At the r²SCAN level, an O atom (bonded to 1 In and 2 Ga; 2.89 Å from the defect) at an O vacancy (charge 0; the missing O was bonded to 2 Ga and 1 Zn; nearest metals Zn at 1.3 Å, Ga at 1.6 Å, Ga at 1.7 Å, Ga at 3.5 Å and In at 3.8 Å) in amorphous InGaZnO4 of low density (4.75 g/cm³) (remark: such values missed their lab check; a learned potential made the glass) shows a quadrupole coupling C_Q of ¹⁷O of 5.67 MHz and a field-gradient asymmetry η of 0.23.